DFT results

| compound | system | method | ¹³C hyperfine tensor eigenvalue with the smallest absolute value [MHz] | intermediate-magnitude principal value of the ¹³C hyperfine tensor [MHz] | principal ¹³C hyperfine coupling constant of largest magnitude [MHz] | core-polarization contribution to the ¹³C isotropic hyperfine coupling constant [MHz] |
|---|---|---|---|---|---|---|
| 4H-SiC | Cr incorporated on the Si sublattice, 4H polytype, charge 0, spin 1, on the quasi-cubic site of Si, about C3v symmetry, nucleus: C with 3 Si at 1.88 Å and 1 Cr at 1.97 Å, 1.97 Å from the atom with the most spin | DFT-HSE06 | -22.2 | -22.2 | -25.5 | 4.20 |